Simulation summary

| Formula | Symmetry | Case | Method | Remark | Transverse Lorentz-force magnetoresistance Δρ/ρ (mean over three axes, B × MFP = 100 T nm) [%] | Transverse Lorentz-force magnetoresistance Δρ/ρ (mean over three axes, B × MFP = 1000 T nm) [%] | Ordinary (orbital) longitudinal magnetoresistance averaged over three axes at a field–mean-free-path product of 100 T nm [%] | Ordinary (orbital) longitudinal magnetoresistance averaged over three axes at a field–mean-free-path product of 1000 T nm [%] |
|---|---|---|---|---|---|---|---|---|
| stage-1 potassium graphite | - | r²SCAN geometry, a < b < c setting | PBEsol + Boltzmann transport with a constant mean free path | not checked against measurements | 2.1 | 63 | 1.3 | 28 |
| LaCu2Si2 | I4/mmm | r2SCAN structure | LAK + Boltzmann transport with a constant mean free path | not checked against measurements | 0.71 | 24 | 0.49 | 19 |